zinc mercury selenide Zn2HgSe3 (I212121) by MACE-MPA-0 (machine-learned potential) → V/N 23.3 Å3/atom
ScSb2Se2S2Br (C2/m), -2% [010] uniaxial strain by rVV10 → V/N 25.7 Å3/atom
Cu3AsSe4 (P-43m), at 1 GPa by PBEsol → V/N 20.7 Å3/atom
Y-Au-Ag-Mg compound YAuAgMg (F-43m) by WC → V/N 20.2 Å3/atom
Ti2Pd2GeSi (R3m) by LDA → V/N 16.3 Å3/atom
LiNi2Ge (Immm) by r2SCAN → V/N 11.1 Å3/atom
magnesium nickel nitride Mg2NiN2 (C2/m), +1.5% isotropic strain within the (001) plane by r2SCAN+rVV10 → V/N 12.0 Å3/atom
Pb2Sn2SSe3 (Pmm2), -0.75% uniaxial strain along [010] by r2SCAN+SOC → V/N 27.7 Å3/atom